DFT results

When atomic H adsorbed on Al-terminated θ-CuAl2(001) precovered with 9.6 Cl per nm² (1.46 nm² cell) is calculated with rev-vdW-DF2 (remark: the surface itself rearranges; the layer has a lower arrangement that the search missed; may include a further rebuilding of the surface), the adsorption-induced work function shift Δφ is -0.01 eV and the maximum harmonic vibrational wavenumber of the adsorbate is 1160 1/cm.